According to HSE06, the point defect Sc$_{\mathrm{Al}}$ in α-Al$_{2}$O$_{3}$ (space group #167) (charge -1, spin 1/2, about C1 symmetry, nucleus: O with 3 Al at 1.81 to 1.95 Å and 1 Sc at 2.19 Å, 2.19 Å from the atom with the most spin, the 3rd highest in isotropic coupling's size of 3 such) has a p-projected spin magnetization within the atom's PAW sphere of 0.003 electrons.
According to PBEsol, the band of the Si-O stretch of OH bonded to Si (2 modes per cell) at the reacting site after the step O-HfI3* + NH3 → O-HfI2(NH2)* + HI (earlier: HfI4 binds at O-H and loses I as HI) on α-cristobalite SiO2(101) with 4.9 single silanols per nm² (1.6 nm² cell) (remark: such values missed their lab check in r2SCAN+rVV10; another conformer than in r2SCAN+rVV10; the product may have lower forms) has an intensity-weighted ⟨ν̃_harm⟩ of 959 1/cm.
According to rev-vdW-DF2//r2SCAN+rVV10, the etch step (*Si)3SiBr + MeOH(g) → (*Si)3Si(OCH3) + HBr(g) (MeOH replacing Br) on Si(111), with one Br on each top Si atom (1.15 nm² cell) (remark: r2SCAN+rVV10 missed its lab check on barriers) has a reaction barrier measured from the adsorbed initial state of 2.42 eV, a relative TS energy (separated reactants = 0) of 2.20 eV, a reverse activation energy relative to the adsorbed products of 2.32 eV and an overall activation barrier including desorption (largest uphill energy difference from any state to a later one) of 2.42 eV.
At the PBE0-D4//rev-vdW-DF2 level, solid Sc(C5H4SiMe3)3 (C5H4SiMe3 has SMILES C[Si](C)(C)c1cc[cH-]c1) (molecular crystal, space group Pbca, 8 formula units per primitive cell, hypothetical packing copied from the Lu analogue) (remark: the same calculation in rev-vdW-DF2 missed its lab check on differences between like compounds) shows a static sublimation energy without vibrational contributions of 127.7 kJ/mol, a heat of sublimation at 298 K (approximated as static energy − 2RT) of 122.7 kJ/mol and a DFT-D4 dispersion term in the electronic sublimation energy of 155.8 kJ/mol.
According to r2SCAN+rVV10, the band of the symmetric Ru-C stretch of CH2 bonded to C and three Ru (mixed with the skeletal bend at Ru bonded to C and 9 Ru; one mode per cell) at the reacting site before the step ZnEt* → Zn* + Et* (earlier: ZnEt2 dissociates at its bond to Et) on clean Ru(0001) (lateral cell size 1.0 nm²) (remark: not checked against measurements) has an integrated IR absorption intensity per cell, polarised along the surface normal of 0.1 km/mol.
At the HSE06 level, the point defect Co$_{\mathrm{Ga}}$ in CuAu-I GaAlAs$_{2}$ (ordered alloy) shows a d$_{min}$(Co–As), q = 0 of 2.41 Å, an off-centre displacement of the Co atom at charge 0 of 0.00 Å, a d$_{min}$(Co–As), q = -1 of 2.42 Å and an off-centre displacement of the Co atom at charge -1 of 0.01 Å.
According to harmonic transition-state theory on r2SCAN+rVV10//rev-vdW-DF2, the reaction Rh(CH2CHCHCH2)(Cp)* → Rh(CH2CHCHCH2)* + (Cp)* on Rh(111) precovered with 5.7 NH per nm² (simulation cell of 1.57 nm² in the surface plane) (remark: the same calculation in rev-vdW-DF2 missed its lab check on clean surfaces' barriers; the slab's lower magnetic state isn't used; may be too fast, as any rise to the separated fragments isn't counted) has a decadic logarithm of the reactive sticking coefficient at 300 °C in the absence of blocking by the layer of 0.0.
According to rev-vdW-DF2 on r2SCAN+rVV10 geometries, one H2O molecule in a-SiCN:H with 21 at.% H (modeled as Si$_{46}$N$_{32}$C$_{26}$H$_{28}$) (at one cell's bottleneck, in a ring of 10 Si, 6 C and 4 N atoms, centred 1.71 Å from the nearest atom of the undisturbed glass, closest contact H to H 1.60 Å) (remark: not checked against measurements; the glass is a bond-switching model; for the intact gas, which may also react with the glass) has a permeation energy barrier ΔE$_{perm}$ (top of the easiest pathway through the glass, with the free gas as zero) of 0.08 eV and an overall diffusion barrier along the optimal minimum-energy path (MEP) through the glass, referenced to the lowest-energy site of 1.09 eV.
According to HSE06 on r2SCAN geometries, an O atom (neighbours Ga at 1.85 Å (which has 4 O), Zn at 1.95 Å (5 O), Zn at 2.08 Å (5 O), Zn at 2.43 Å (4 O); 2.82 Å from the defect) at an O vacancy holding two H (charge 0; as two H on metals; the missing O was bonded to 2 In, 1 Ga and 1 Zn; nearest metals In at 2.0 Å, In at 2.2 Å, Ga at 2.3 Å, Zn at 2.8 Å and Ga at 3.3 Å) in amorphous In-Ga-Zn-O (In:Ga:Zn = 3:1:2) (remark: such values missed their lab check; a learned potential made the glass; includes a lasting rearrangement of the glass; the sign means little, as η is near 1) has a nuclear quadrupole coupling constant C_Q of ¹⁷O of -3.51 MHz and a quadrupolar asymmetry parameter η$_{Q}$ of 0.94.
At the r2SCAN level, an ordered alloy formed by replacing 1 out of every 16 Mo atoms with Ge in Mo (space group #229) (charge-neutral Mo$_{15}$Ge cell with Pm-3m symmetry, uniaxial tensile loading along [100], all other stress components relaxed to zero) shows a stored elastic energy at 1% elongation of 1.6 meV/atom, a stored elastic energy at 2.5% elongation of 9.8 meV/atom, a stored elastic energy at 5% elongation of 37.0 meV/atom, a stored elastic energy at 7.5% elongation of 78.0 meV/atom, a stored elastic energy at 10% elongation of 128.8 meV/atom and a stored elastic energy at 12.5% elongation of 185.3 meV/atom.
According to r2SCAN, layered hexagonal phase of ZnO with a cadmium cation fraction of 25%, constrained to stay flat (epitaxially strained to the (0001) plane of the wurtzite phase at +1% biaxial strain, single Zn$_{36}$Cd$_{12}$O$_{48}$ SQS) (remark: not checked against measurements) has a unit-cell edge length a of 3.364 Å and a c of 4.910 Å.
According to RPBE//rev-vdW-DF2, CH$_{3}$CC_ads → CH$_{2}$CC_ads + H_ads on silicon-terminated Mo$_{5}$Si$_{3}$(110) (remark: the barrier may be too low, as DFT didn't follow the whole path) has an E$_{TS}$ − E$_{IS}$, with the adsorbed reactant as initial state of 1.59 eV.
According to HSE06, a single arsenic vacancy near the interface of fully strained Al$_{0.25}$Ga$_{0.75}$As on (001)-oriented GaAs (GaAs side of interface 1, depth 6.4 Å, 4 Ga first neighbours) (remark: one site in one model) has a net magnetic moment (spin only) in charge state -1 of 0.00 μ_B and a shortest Ga-Ga distance across the vacancy in charge state -1 of 2.79 Å.
At the LAK on r2SCAN geometries level, a Zn atom (bonded to 4 O; 3.87 Å from the defect) at interstitial H (charge -1; as a hydroxyl; nearest metals Ga at 2.2 Å, Zn at 2.4 Å, Zn at 2.5 Å, Ga at 2.5 Å and Zn at 2.6 Å) in amorphous In-Ga-Zn-O (In:Ga:Zn = 1:2:1) (remark: such values missed their lab check; a learned potential made the glass; metals trap two of the electrons, and in HSE06 such forms are almost never as stable as charge +1; includes a lasting rearrangement of the glass) shows a ⁶⁷Zn C_Q of 16.7 MHz.
According to BEEF-vdW on rescaled rev-vdW-DF2 geometries, the Si/Ti-terminated (131) surface of C54-structured TiSi$_{2}$ containing one Ru-on-Si point defect at a depth of 0.5 Å (indexed with a < b < c, Ru off-site after relaxation) (remark: the same calculation in rev-vdW-DF2 missed its lab check on pure metals; a host atom moved far off its site) has an energy to replace one silicon atom with ruthenium using the elemental solids as reservoirs of 0.37 eV and an energy of segregation from the corresponding site 4.6 Å deep to this site (negative if favorable) of -1.01 eV.
At the HSE06 level, F on O's site next to P on Si's site in ZrSiO4 (space group I41/amd) (charge -1, spin 1/2, about C1 symmetry, nucleus: O with 1 P at 1.65 Å and 2 Zr at 2.18 to 2.24 Å, 4.21 Å from the atom with the most spin) (remark: this charge is never the stable one) shows a p-projected spin magnetization within the atom's PAW sphere of 0.008 electrons.
At the HSE06 at r2SCAN's lattice level, the point defect C$_{\mathrm{Al}}$ in wurtzite AlN (space group #186) (charge +2, Cs symmetry, local vibrational mode: the 3rd highest of 3, mostly of atoms other than the defect's C) (remark: may lie within the host's longitudinal optical band) shows a harm. freq. of 958 1/cm.
According to LC-ωPBE, an N dangling bond (backed by two Si) near the interface of Si$_{3}$N$_{4}$ on the polar faces of GaN (3.3 Å into the amorphous Si3N4 from interface 1, the Ga face, (0001), of GaN against Si3N4, total charge 0, reaction: N• + H2 → N-H + H) (remark: one path at one site in one model; not checked against measurements) has an energy of the initial state with respect to the neutral dangling bond plus free H$_{2}$ of 0.49 eV, a ΔE$_{TS}$ vs. DB⁰ + H$_{2}$(g) of 0.82 eV, a final-state energy relative to the isolated neutral dangling bond and gas-phase H$_{2}$ of -0.21 eV and a reaction energy ΔE$_{r}$ with non-interacting reactants and non-interacting products of -0.40 eV.
According to ωB97M-V//ωB97X-D3(BJ), the gas-phase dissociative ionization e⁻ + Zr(NHtBu)(OMe)3 → Zr(NHtBu)(OMe)2⁺ (rearranged) + OCH3 + 2 e⁻ (remark: not checked against measurements) has a thermochemical onset at 0 K of 10.38 eV.
According to TASK on r2SCAN geometries, F-43m GaSb with [Be_Ga] = 1.1×10²¹ cm⁻³ (6.25% of Ga sites) (neutral dopants in a periodic supercell, lattice constants fixed at the undoped r2SCAN+rVV10 values, without SOC) (remark: not checked against measurements) has an undoped-host L-valley offset E$_{L}$ − E$_{c}$ of 0.225 eV, a doping-induced change in the conduction valley offset E$_{L}$ − E$_{c}$ of -0.084 eV, an energy of the Δ valley (0.81 of the way from Γ to X) above the conduction band minimum in the undoped host of 0.683 eV and a doping-induced shift of the conduction band valley at 0.81 of the way from Γ to X relative to the band edge of -0.130 eV.
At the TASK on r2SCAN+rVV10 geometries level, a shorted capacitor of tetragonal (P4mm) PbTiO3 (001) between Rh(001) electrodes (16 cation planes thick, ending in TiO2 below and PbO above, fcc Rh strained to fit the film, abrupt single-domain model, polarized away from the top interface) (remark: the same calculation in HSE06 missed its lab check; carriers spilled into the film in r2SCAN+rVV10, so barriers and fields reflect a pinned band edge, not the interface) shows an electron Schottky barrier height with polarization pointing away from the interface of 1.12 eV, an electron barrier Φ$_{e}$ at the interface with positive bound polarization charge of -0.41 eV, a hole injection barrier at the electrode from which the polarization points away of 1.36 eV and a hole Schottky barrier height with polarization pointing toward the interface of 2.90 eV.
According to PBEsol on rescaled r2SCAN geometries, one additional He atom incorporated in an amorphous W$_{2}$N matrix (in one cell, at the most stable site, with nearby atoms N 2.14, N 2.26, N 2.38, N 2.45, W 2.57, W 2.82, W 2.85, W 2.86, W 2.95, W 3.23, W 3.23, W 3.27 Å away, without zero-point energy) (remark: not checked against measurements; a cell of the glass isn't fully settled; a learned potential made the glass) has a solution energy of helium at the most stable site per atom, w.r.t. He gas of 0.92 eV.
According to harmonic transition-state theory on r2SCAN+rVV10//rev-vdW-DF2, Zn(C$_{2}$H$_{5}$)* + H* → Zn* + C$_{2}$H$_{6}$* on the Pt(111) surface (remark: the same calculation in rev-vdW-DF2 missed its lab check on barriers) has a log10 of the forward reaction rate per site in s⁻¹ at unit coverages and 200 °C of 2.7, a log10 of the forward reaction rate per site in s⁻¹ at unit coverages and 300 °C of 4.4, a log10 of the forward reaction rate per site in s⁻¹ at unit coverages and 400 °C of 5.6 and a log10 of the reverse rate coefficient in s⁻¹ per surface site at 300 °C, for unit coverages of the reacting species of 4.6.
According to HSE06 on r2SCAN geometries, an In atom (bonded to 6 O; 2.76 Å from the defect) at interstitial H (charge -1; as a hydroxyl; nearest metals In at 2.7 Å, In at 2.8 Å, Zn at 2.9 Å, In at 3.2 Å and In at 3.3 Å) in amorphous In-Ga-Zn-O (In:Ga:Zn = 10:1:1) (remark: such values missed their lab check, which had only other elements; a learned potential made the glass; it may ionize in a larger cell; metals trap two of the electrons, and in HSE06 such forms are almost never as stable as charge +1) has a ¹¹⁵In NQCC (C_Q) of 265 MHz.
According to RPBE-D3//r2SCAN+rVV10, DMATMS on bare GaSb(110) (0.63 intact molecules per nm²) (remark: the same calculation in r2SCAN+rVV10 missed its lab check) has an adsorbate binding energy E$_{b}$ (more negative = stronger binding) of -0.66 eV.
At the r2SCAN level, the point defect P$_{\mathrm{In}}$ in zinc-blende InP (space group #216) (overall spin moment 0 μB when the defect charge is +2, 1 μB when it is +1) (remark: such values missed their lab check) shows a Franck–Condon relaxation energy in charge state +2 after a vertical transition from charge state +1 of 0.43 eV, a S (q = +2, from the q = +1 geometry) of 20, an energy of the effective phonon mode at charge +2, 1D configuration coordinate for the +2/+1 transition of 21 meV, a Franck–Condon relaxation energy in charge state +1 after a vertical transition from charge state +2 of 0.24 eV, a S (q = +1, from the q = +2 geometry) of 16 and an energy of the effective phonon mode at charge +1, 1D configuration coordinate for the +2/+1 transition of 13 meV.
At the rev-vdW-DF2 level, the band of the C-C stretch of CH3 bonded to C (mixed with the N-C stretch of CH3 bonded to N; the 2nd highest in wavenumber of 3 such; 2 modes per cell) at the reacting site after the step Hf(NEtMe)4 → Hf(NEtMe)3* + NEtMe* on clean (100) face of germanium with p(2×2)-ordered buckled dimers (lateral cell size 1.3 nm²) (remark: the product may have lower forms) shows an intensity-weighted ⟨ν̃_harm⟩ of 1021 1/cm.
According to r2SCAN with half a core hole, the mean spectrum of 8 random O atoms in a-InGaZnO$_{4}$ (low density, 5.53 g/cc) (non-defective cell, melt-quench realization 5, spectrum broadened by 1 eV, photon energies calibrated using the experimental ZnO peak) (remark: not checked against measurements; a learned potential made the glass) has a cross section at the 1st of 2 maxima in the O K-edge NEXAFS spectrum of 1.01 Mb and an oxygen K-edge photoabsorption cross section at peak 2 of 2 of 1.07 Mb.
At the binary-encounter-Bethe (BEB) theory on G0W0 levels//ωB97X-D3(BJ) level, gaseous Ru(CO)2(NH3) (name: amminedicarbonylruthenium) (remark: not checked against measurements) shows a ⟨σ$_{ion}$ v⟩ for Maxwellian electrons at kT_e = 2 eV of 1.8e-15 m³/s, a ⟨σ$_{ion}$ v⟩ for Maxwellian electrons at kT_e = 3 eV of 8.6e-15 m³/s, a ⟨σ$_{ion}$ v⟩ for Maxwellian electrons at kT_e = 5 eV of 3.7e-14 m³/s and a ⟨σ$_{ion}$ v⟩ for Maxwellian electrons at kT_e = 10 eV of 1.4e-13 m³/s.
At the HSE06 on r2SCAN geometries level, an In atom (neighbours O at 2.13, 2.13, 2.15, 2.33 and 2.46 Å; nearest metal Ga at 2.93 Å; 1.96 Å from the defect) with the most spin in its sphere at an O vacancy (charge +1; the missing O was bonded to 2 In and 1 Ga; nearest metals In at 2.0 Å, Ga at 2.0 Å, In at 2.0 Å, In at 3.5 Å and In at 3.9 Å) in In-Ga-O in the amorphous phase (In:Ga at. ratio 2:1) (remark: a learned potential made the glass; the structure isn't a minimum in HSE06; it may ionize in a larger cell; this form is never the stable one in HSE06) shows a local s spin magnetization inside the PAW sphere of 0.076 electrons, a p-projected spin density integrated over the atomic PAW sphere of 0.043 electrons and a d-projected spin population within the atomic PAW sphere of 0.009 electrons.
At the RPBE//r2SCAN+rVV10 level, the reaction Ga* + CH3CN(g) → Ga(CH3CN)* at a top Ga atom (originally bonded to 5 F) on GaF$_{3}$(01$\bar{1}$2) at its fivefold site (lateral cell area of 2.01 nm²) (remark: not checked against measurements) shows an energy of reaction for ligand uptake of -0.96 eV.
At the r2SCAN level, 4H-SiC (space group P6₃mc) in which Pb replaces 2.78% of the Si atoms (1.3×10²¹ cm⁻³) (neutral dopant in a periodic supercell, hexagonal site with 4 C neighbors, undoped r2SCAN lattice parameters, 3m site symmetry, without SOC) (remark: not checked against measurements; another form is close in energy, and other methods may prefer it) shows a scattering potential of the dopant for conduction electrons (product of cell volume and r.m.s. matrix element, wave vector change 0.79 Å⁻¹, 0.40 eV from the band edge) of 18 eV Å³.